When an O atom (bonded to H and C; donating an H bond to O) of intact adsorbed EtCOOH on O-covered Ir(111) (0.25 ML, fcc sites, 2×2) (coverage 0.98 per nm²) is calculated with PBEsol ΔSCF on r2SCAN+rVV10 geometries (remark: its lab check passed, but had no case like this; at best metastable, as a reacted form is lower), the O 1s core-level binding energy relative to E_F (calibrated against one experimental peak) is 533.11 eV. When one adsorbed Ag atom on an Rh(100) substrate is calculated with r2SCAN+rVV10 (remark: the program warned about an electronic state), the closest Rh separation at the energetically most favourable adsorption site is 2.74 Å, the vertical adatom height in the most favourable adsorption site, referenced to the clean surface's outermost atom is 1.95 Å, the Bader charge in the most favourable adsorption site is 0.10 e and the unsigned Hirshfeld spin moment of the adatom in its ground-state adsorption site is 0.00 μB. We ran r2SCAN+rVV10 on a shorted parallel-plate capacitor made of (0001)-oriented WZ Al0.75Y0.25N and (111)-oriented, tantalum-terminated TaC electrodes (8 cation planes thick, ordered alloy with zigzag chains of the rarer cation, rock-salt TaC strained to fit the film, abrupt single-domain model) (remark: not checked against measurements; the electrode is strained by up to 6.2%) and found that its electric field across the film thickness (negative when opposing the polarisation) is 1.6 MV/cm. We ran r2SCAN ΔSCF on r2SCAN+rVV10 geometries on an O atom (in C2H5OZn; bonded to C and Zn) of the adsorbed product of the step O-ZnEt* + N2O → O-Zn(OEt)* + N2 (earlier: ZnEt2 binds at O-H and loses Et as C2H6) on ZnO(0001) (wurtzite, hydroxylated, 5.6 bridging OH/nm²) (coverage 0.92 per nm²) (remark: its lab check passed, but had no case like this; the slab has an unscreened polarization field; the slab's own field lowers the top's lines by roughly 0.2 eV against the substrate's; the product may have lower forms) and found that its O 1s binding energy (referenced to the vacuum level of the adsorbate-free surface, calibrated to one measured line) is 533.70 eV, its O 1s BE shift from the substrate signal is 0.43 eV and its initial-state contribution to the substrate-referenced oxygen 1s binding-energy shift is -0.68 eV. We ran LAK on r2SCAN geometries on an O atom (bonded to 1 In, 1 Ga and 1 Zn; to 2 In, 1 Ga and 1 Zn without the defect; 2.48 Å from the defect) at an O vacancy holding two H (charge 0; as two H on metals; the missing O was bonded to 4 In; nearest metals In at 2.1 Å, In at 2.2 Å, In at 2.3 Å, In at 2.4 Å and Ga at 3.2 Å) in amorphous In-Ga-Zn-O (In:Ga:Zn = 4:1:1) (remark: such values missed their lab check; a learned potential made the glass) and found that its C_Q(¹⁷O) is 4.69 MHz. When Zn on Si's site next to interstitial Na in diamond cubic Si (Fd-3m) (net spin 1 μB at charge 0 and 0 μB at charge -1) is calculated with HISS (remark: such values missed their lab check), the E_rel (q = 0, from the q = -1 geometry) is 0.21 eV, the HR factor, q = 0, starting at the q = -1 geometry is 13, the 1D effective phonon energy ħΩ, charge 0, 0/-1 CCD is 16 meV, the E_rel (q = -1, from the q = 0 geometry) is 0.34 eV, the HR factor, q = -1, starting at the q = 0 geometry is 12 and the 1D effective phonon energy ħΩ, charge -1, 0/-1 CCD is 27 meV. We ran LC-ωPBE-D3(BJ)/SMD//B3LYP-D4 on cleavage of B-O in BF2-OSi(OH)3 (cluster model for borosilicate glass) by HF alongside HCl, in water (3 further explicit waters, etchant at 1 mol/L, its parts already together, associative path) (remark: this method missed its lab check; the change with temperature is unreliable; rough, as its top isn't a saddle) and found that its log10 of the reaction rate per bond in 1/s from the Eyring equation at 80 °C with the preassociated etchant complex at 1 M is 2.5. We ran r²SCAN on C substituting for Si at the coincidence interface of B20 CoSi(001) with Ta-terminated WC-type TaN(0001) (one solute atom per 1.54 nm², matched at 8:21 surface cells, rotated by 0°, TaN strained by -0.5% and -1.5%) (remark: not checked against measurements; an idealized interface, with no sites tried inside the TaN; r2SCAN probably overstates its magnetism; may not be fully relaxed; the host has moments that may be an artifact; the interface was relaxed in a higher electronic state; the conductor would break within itself first) and found that its E_seg,FS (substitutional site in bulk CoSi, solute on the CoSi fracture surface, negative if favourable) is -1.46 eV. When a surface Ti atom (bonded to 5 O, and to N of the adsorbate; 0.3 Å below the adsorbate-free surface's top heavy atom) beside the adsorbed product of the step Ta(NMe2)5 → Ta(NMe2)4* + NMe2* on bare TiO2 anatase (101) surface (coverage 0.86 per nm²) is calculated with r2SCAN ΔSCF on r2SCAN+rVV10 geometries (remark: its lab check passed, but had no case like this; the product may have lower forms; less sure, as electrons probably drifted into a level that the hole pulls down; less sure for a transition metal in a compound), the Ti 2p3/2 BE shift from the substrate signal is -0.67 eV and the ΔBE_final(Ti 2p3/2) vs. substrate peak is -0.09 eV. When the band of the antisymmetric C-H stretch of CH3 bonded to N (the higher in wavenumber of 2 such; 6 modes per cell) at the reacting site after the step Hf(NEtMe)4 → Hf(NEtMe)3* + NEtMe* on pristine Ge(100) in the p(2×2) asymmetric-dimer structure (1.3 nm² cell) is calculated with rev-vdW-DF2 (remark: not checked against measurements; the product may have lower forms), the surface-normal component of the infrared intensity per cell is 21 km/mol. When an In dangling bond (backed by two P and one O) with Si in place of the In near the interface of Al2O3 on In-terminated InP(001) (0.3 Å into the InP from interface 2, the lower cation-terminated (001) face of InP against Al2O3) is calculated with HISS (remark: one site in one model; one charge is only metastable; the defect moves or rebonds away from this site; a nearby site is lower; a lower state of another sort isn't counted; the same calculation in HSE06 missed its lab check), the E(+1/0) − E_V, with E_V of InP is 3.30 eV. We ran r2SCAN+rVV10 on SiH3 adsorbed on the clean m-ZrO2(-111) surface (coverage 0.75 per nm², intact) and found that its d_min(Si_ads-O_surf) is 1.63 Å and its largest change in silicon-hydrogen bond length on adsorption is 0.014 Å. We ran r2SCAN on HSE06 geometries on Sc incorporated on the Hf sublattice complexed with Y incorporated on the Hf sublattice in monoclinic HfO2 (P2_1/c, No. 14) (charge -1, spin 1/2, about C1 symmetry, nucleus: O with 3 Hf at 2.04 to 2.18 Å, 2.7 Å from the atom with the most spin) (remark: this charge is never the stable one; in a test radical the isotropic part was over 25% off the all-electron value) and found that its ¹⁷O isotropic hyperfine coupling constant is -12.8 MHz and its ¹⁷O dipolar hyperfine coupling T (A∥ = a_iso + 2T) is -11.0 MHz. When the aqueous reaction NH2OH + GeH2(SiH3)2 → GeH(ONH2)(SiH3)2 + H2 (undissociated molecules at 1 mol/L in pure water, no explicit solvent) is calculated with PBE0-D3(BJ)/SMD//B3LYP-D4 (remark: checked against only a few measurements), the ΔG at 25 °C is 22.5 kJ mol⁻¹. We ran RPBE on r2SCAN geometries on Au incorporated on the N sublattice in N2 Ta1 Ti1 (I4_1/amd, No. 141) (an ordered alloy) (remark: not checked against measurements) and found that its defect formation energy of dissolved Au, chemical potentials set by bulk Au and N2 is 6.66 eV. When an O atom (bonded to 3 In; to 4 In without the defect; 3.48 Å from the defect) at interstitial H (charge +1; as a hydroxyl; nearest metals In at 2.4 Å, In at 2.7 Å, In at 2.7 Å, In at 2.8 Å and In at 2.8 Å) in amorphous In2O3 (a-In2O3) is calculated with LAK on r2SCAN geometries (remark: such values missed their lab check; a learned potential made the glass), the C_Q(¹⁷O) is -2.54 MHz. We ran r²SCAN on substitutional Y on the Al site at a perfect basal ⟨a⟩ screw dislocation in Al1 N1 (P6_3mc, No. 186) (Burgers vector 1/3⟨11-20⟩, line along ⟨11-20⟩, core structure: shuffle set, in the middle of a six-membered ring, one defect per 12.4 Å of line) (remark: this method missed its lab check in Si) and found that its defect–dislocation binding energy for q = 0, positive for attraction is 2.10 eV. We ran r2SCAN with half a core hole on an O atom (neighbours Zn at 1.93 Å (which has 4 O), Zn at 2.11 Å (4 O), In at 2.18 Å (5 O), In at 2.33 Å (5 O); 2.49 Å from the defect) at an O vacancy (charge +2; the missing O was bonded to 1 In and 3 Zn; nearest metals Zn at 2.2 Å, In at 2.3 Å, Zn at 2.5 Å, Zn at 2.5 Å and Zn at 3.4 Å) in amorphous In-Ga-Zn-O (In:Ga:Zn = 3:1:2) (1 eV broadening, energy scale calibrated to ZnO's measured peak) (remark: not checked against measurements; a learned potential made the glass) and found that its absolute height of the 1st of 4 peaks in the oxygen K-edge absorption spectrum is 0.98 Mb, its σ_peak (O K-edge, 2nd of 4 peaks) is 1.01 Mb, its O K-edge XAS peak height (absolute cross section, 3rd of 4 peaks) is 0.70 Mb and its O K-edge absorption cross section at the 4th of 4 peaks is 0.54 Mb. We ran GGA-PBEsol on Ti in place of Al at the RuAl(110) / TaN(0001) (WC-type, Ta-terminated) coincidence interface (one solute atom per 1.51 nm², matched at 6:10 surface cells, rotated by 24.7°, TaN strained by 1.6% and -0.5%) (remark: the same calculation in r2SCAN missed its lab check; an idealized interface, with no sites tried inside the TaN; the conductor would break within itself first) and found that its free-surface minus interface segregation energy per solute atom (Rice-Wang, negative = embrittling), with the solute on the RuAl fracture surface is -0.07 eV. When interstitial-type H defect near the boundary of non-crystalline La2O3 on non-crystalline HfO2 (2.6 Å into the amorphous HfO2 from interface 1, bonded to 1 O at charge +1, bonded to 1 Hf + 2 La at charge -1) is calculated with HSE (remark: one site in one model; a metastable level; the H stays a proton, with its electrons on the stack's own atoms; a charge may be bound only by the small cell; its depth differs with its charge; this method missed its lab check; includes rebonding), the vertical charge transition level above the VBM of amorphous La2O3 (charge -1 → 0) is -0.05 eV, the Franck-Condon relaxation energy in charge state 0 after the vertical transition from -1 is 1.59 eV and the mass-weighted displacement ΔQ between charge states 0 and -1 is 15.7 amu^½ Å. We ran r2SCAN+rVV10//rev-vdW-DF2 on the surface reaction CCHCH2CHCCHCHCO_ads → CHCHCCHCH2CHC_ads + CO_ads over Pt(111) (remark: the same calculation in rev-vdW-DF2 missed its lab check) and found that its E_a from the adsorbed reactant is 0.89 eV. When an O atom (bonded to 1 In and 2 Ga at 1.85 to 2.48 Å) in amorphous In-Ga-O with In:Ga = 1:5 (defect-free, quenched sample 6) is calculated with LAK on r2SCAN geometries (remark: such values missed their lab check; a learned potential made the glass), the C_Q(¹⁷O) is 4.36 MHz. We ran r2SCAN+rVV10 on a freestanding (111)-oriented HfO2 thin film 6 cation layers thick, cut from the ferroelectric orthorhombic Pca2_1 phase (polar axis c, with 1 × (OH⁻ added on the positive face and H⁺ added on the negative face), doped with 1 Ti for Hf per 45 Å² cell, dopants in the outermost cation layer at the polarization's negative face) (remark: this method missed its lab check) and found that its E_segr relative to Ti in the middle of the slab (negative means segregation is preferred) is -0.293 eV per Ti. When the combined attack of HF and H3O⁺ on a SiF3-NHBH2 cluster representing SiBN with Si–N bond rupture in aqueous medium (3 further explicit waters, etchant at 1 mol/L, its parts already together, associative path) is calculated with r2SCAN-D4/SMD//B3LYP-D4 (remark: this method missed its lab check; ωB97M-V's Si-N barriers are far below those from measured etch rates), the Δ‡G at 25 °C (greatest increase from the reactants or any preceding local minimum) is 53.4 kJ mol⁻¹ and the log10 of the reaction rate per bond in 1/s from the Eyring equation at 25 °C with the preassociated etchant complex at 1 M is 3.4. We ran r2SCAN+rVV10 on r2SCAN geometries on mode I cleavage on (010) in Ir1 Si1 (Pnma, No. 62) (MnP-type structure, axes b < a < c, cut between atomic planes 1.63 Å apart, with Ir and Si outermost on both sides) (remark: not checked against measurements; r2SCAN probably overstates the clean faces' magnetism) and found that its ideal work of separation to form two surfaces relaxed with (1×1) periodicity is 4.76 J/m², its unrelaxed work of separation (both surfaces combined) is 5.30 J/m² and its peak cohesive stress in unrelaxed cleavage, approximated by the stress at r2SCAN's peak-stress opening is 31.4 GPa. We ran r2SCAN+rVV10 on the initially bare GaAs(110) surface at HBr coverage of 6.7 nm⁻² (1.35 nm² cell) (remark: a rebuilt layer, which a real surface needn't reach; from a provisional projection) and found that its average ICOHP per intact Ga–As backbond prior to modification, for raised surface Ga coordinated to 1 added Br is -5.55 eV and its mean post-modification ICOHP of the unbroken back bonds to arsenic for a lifted surface gallium atom bonded to 1 of the added bromine atoms is -4.79 eV. When the product complex of the gas-phase ligand exchange TaHI4 + AlH3 → TaH2I3 + AlH2I (singlet) is calculated with ωB97X-D3(BJ), the order of the additional iodine-aluminum bond between the two reacting species from Mayer analysis is 0.69 and the sum of Hirshfeld charges on the atoms of the first reactant is 0.04 e. When Si on Al's site next to interstitial H in zinc-blende AlAs (F-43m) (charge 0, atom: As with 1 Si at 2.39 Å and 3 Al at 2.47 Å, 2.4 Å from the defect) is calculated with HSE06 ΔSCF on r2SCAN geometries (remark: such values missed their lab check; one k-point can split like atoms by about 0.3 eV), the As 3d core-level shift relative to the perfect crystal is 0.25 eV. We ran rev-vdW-DF2 on the band of the Si-N stretch of NH2 bonded to Hf and Si (4 modes per cell) at the reacting site after the step N-HfCl3* + N2H4 → N-HfCl2(NHNH2)* + HCl (earlier: HfCl4 binds at N-H and loses Cl as HCl) on β-Si3N4(0001) with 6.0 NH2 and 6.0 NH per nm² (1.5 nm² cell) (remark: not checked against measurements; the product may have lower forms) and found that its surface-normal component of the infrared intensity per cell is 99 km/mol. When vacancy-assisted Os migration in Al1 Ni1 (Pm-3m, No. 221) (on Ni's site, paired with a vacancy of Ni, rich limits set by the pure elements or spontaneous vacancies, ignoring other compounds) is calculated with optB86b-vdW on r2SCAN geometries (remark: the same calculation in r2SCAN missed its lab check; diffusion in real samples may be far faster), the Ni-rich activation energy for diffusion via equilibrium vacancies is 4.67 eV and the Al-rich activation energy for diffusion via equilibrium vacancies is 3.61 eV. We ran rev-vdW-DF2 on SiH2I2* dissociation into SiH2I* and I* on Si-terminated TaSi2(10-12) with 7.9 preadsorbed Br atoms per nm² (1.53 nm² cell) (remark: this method missed its lab check on clean surfaces' barriers; the layer has a lower arrangement that the search missed; the surface itself rearranges; the layer rearranges into a higher form than its reference, and a lower one may exist; may include a further rebuilding of the surface; only an estimate, as no saddle converged) and found that its transition-state energy referenced to the vapour-phase reactant is 2.07 eV. We ran PBEsol on HSE06 geometries on Bi incorporated on the Y sublattice in cubic Y2O3 (Ia-3, No. 206) (charge -3, spin 1/2, on the Y site with 6 O at a mean 2.28 Å, about C1 symmetry, nucleus: O with 3 Y at 2.14 to 2.26 Å, 3.26 Å from the atom with the most spin) (remark: this charge is never the stable one) and found that its ¹⁷O isotropic hyperfine coupling constant is -8.80 MHz, its ¹⁷O dipolar hyperfine coupling T (A∥ = a_iso + 2T) is -1.95 MHz, its ¹⁷O nuclear quadrupole coupling e²Qq/h is -1.16 MHz and its local spin population from Voronoi analysis is 0.020 electrons.